Simulation summary

Q: What does DFT-PBEsol give for a neutral missing Zn atom in ZnBa₂S₃ [Pnma] (periodic cell with 48 atoms) (remark: doubtful: the moment doesn't fit the electron count, so bands are partly filled on this k-mesh)?
A: The total magnetization of the cell is 1.712 μB and the largest local spin magnetic moment μ_spin is 0.323 μB.

Q: What does DFT-PBEsol give for Er substituting for Y (site 2 of 4) in Ba3Y4O9 [R3] (1 in 8)?
A: The total magnetization of the cell is 3 μB and the largest local spin magnetic moment μ_spin is 2.869 μB.

Task: estimate the DFT-r2SCAN result for a neutral missing Bi atom (7-fold site) in Bi₂MnTe₄ [P1̄] (periodic cell with 28 atoms) (remark: not the ground state).
Answer: total magnetization of the cell 17 μB and largest local spin magnetic moment μ_spin 4.477 μB

Task: estimate the mBEEF result for Cr substituting for Nb in Nb3Ir [Pm-3n] (1 in 24) (remark: doubtful).
Answer: total magnetization of the cell 1.413 μB

Task: estimate the DFT-PBEsol result for a neutral Ba vacancy (10-fold site) in Ba2MnS3 [Pnma] (48-atom cell) (remark: not the ground state).
Answer: total magnetization of the cell 38 μB and largest local spin magnetic moment μ_spin 3.993 μB

Q: What does DFT-r2SCAN give for a neutral O vacancy (site 1 of 8) in MgZn3W4O16 [P2] (24-atom cell)?
A: The total magnetization of the cell is 2 μB.

Q: What does DFT-r2SCAN give for an As substitutional on O (site 5 of 5) in monoclinic yttrium oxide (1 out of 18)?
A: The total magnetization of the cell is 1 μB and the largest local spin magnetic moment μ_spin is 0.444 μB.

Q: What does DFT-PBEsol give for a H substitutional on O in GaCrB₂O₆ [R3̄] (1 out of 24)?
A: The total magnetization of the cell is 13 μB and the largest local spin magnetic moment μ_spin is 3.461 μB.

Task: estimate the BEEF-vdW result for an Ir substitutional on Si (site 1 of 2) in silica [Ibam] (8.33% Ir doping).
Answer: total magnetization of the cell 1.001 μB and largest local spin magnetic moment μ_spin 0.625 μB

Q: What does Hartree-Fock give for a F substitutional on O (next to 1 Hf and 2 Ti) in Ti₂HfGeO₈ [Immm] (1 out of 32)?
A: The total magnetization of the cell is 1 μB and the largest local spin magnetic moment μ_spin is 0.422 μB.

Q: What does DFT-HSE06 give for a Sn substitutional on Sb (site 2 of 4) in ordered In₀.₄Al₀.₆P₀.₂Sb₀.₈ [Imm2] (1 out of 20) (remark: doubtful)?
A: The total magnetization of the cell is 0.251 μB and the largest local spin magnetic moment μ_spin is 0.034 μB.

Q: What does DFT-PBEsol give for an As substitutional on Se (next to 3 Ba, 2 Ca and 1 Sr) in ordered Ba₀.₅Sr₀.₂₅Ca₀.₂₅Se [P2/m] (1 out of 24)?
A: The total magnetization of the cell is 1 μB and the largest local spin magnetic moment μ_spin is 0.497 μB.